antifluorite Rb2Te (space group Fm-3m), -3% uniaxial strain along [001], other dimensions held / DFT-PBEsol / strain energy 3.024 meV per atom / uniaxial stress (tension positive) -0.653 GPa
wurtzite ZnS (space group P63mc), -3% biaxial strain in the (11-20) plane / PET-OMat-S+D3(BJ) (machine-learned potential) / strain energy 14.50 meV per atom / mean in-plane stress (negative in compression) -3.821 GPa
fcc lanthanum metal, (001)-plane biaxial strain: +1% / DFT-PBEsol (remark: doubtful) / strain energy 1.502 meV per atom
rock-salt NaF (space group Fm-3m), +2% uniaxial strain along [111] / DFT-PBEsol / strain energy 1.036 meV per atom / uniaxial stress (tension positive) 1.383 GPa
BN (space group Fmm2), +3% biaxial strain in the (010) plane, other dimensions held / GFN1-xTB (tight binding) / strain energy 51.20 meV per atom / mean in-plane stress (negative in compression) 27.36 GPa
alpha-hafnium metal, [0001], [11$\bar{2}$0] shear strain component = +1.5% / PET-OMat-S (machine-learned potential) / strain energy 0.751 meV per atom / shear stress τ 0.748 GPa
α-Ti (space group P63/mmc), -3.6% biaxial strain in the (0001) plane, other dimensions held / PET-OMAD-S (machine-learned potential) / strain energy 35.05 meV per atom / mean in-plane stress (negative in compression) -9.905 GPa
zinc-blende AlAs (space group F-43m), +0.8% uniaxial strain along [001] / PBE+D3 / strain energy 0.334 meV per atom / uniaxial stress (tension positive) 0.584 GPa
antifluorite Na2S (space group Fm-3m), -2% biaxial strain in the (001) plane / PET-OMAD-S (machine-learned potential) / strain energy 3.428 meV per atom / mean in-plane stress (negative in compression) -1.240 GPa
body-centered cubic elemental potassium, uniaxial strain ∥ [110]: -2% / MACE-MPA-0 (machine-learned potential) / strain energy 0.307 meV per atom / uniaxial stress (tension positive) -0.061 GPa
zinc-blende CdSe (space group F-43m), -1% biaxial strain in the (001) plane / PET-OMAD-S (machine-learned potential) / strain energy 0.733 meV per atom / mean in-plane stress (negative in compression) -0.418 GPa
cubic ceric oxide, (001)-plane biaxial strain: +1% / SevenNet-0 (machine-learned potential) / strain energy 2.815 meV per atom / mean in-plane stress (negative in compression) 3.314 GPa